We ran rev-vdW-DF2 on the reaction Ta(CH3)2Cl* → Ta(CH3)Cl* + CH3* on N-terminated ε-TaN(10-11) and found that its TS Ta···C distance (bond cleavage) is 3.08 Å, its ν‡ (magnitude of the imaginary frequency, fixed slab) is 93 cm^-1, its Bader charge on the adsorbate in the transition state (net) is 0.09 e and its ZPE(TS) − ZPE(reactant state) is -0.03 eV.
When the bond scission of adsorbed Ta(C2H4)I4 that gives TaI4* and C2H4* on the Al-terminated (110) surface of Al3Ta is calculated with rev-vdW-DF2, the TS Ta···C distance (bond cleavage) is 3.39 Å, the ν‡ (magnitude of the imaginary frequency, fixed slab) is 30 cm^-1, the Bader charge on the adsorbate in the transition state (net) is -2.63 e and the ZPE(TS) − ZPE(reactant state) is -0.02 eV.